Simulation summary

1. CrMoC2 in P6_3/mmc, biaxially strained by +0.5% in the (0001) plane: DFT-PBEsol (remark: doubtful: the average over energy may be far from the value at the Fermi level itself, and can even change the other way) DOS near EF (about ±0.2 eV) 0.316 states/eV per atom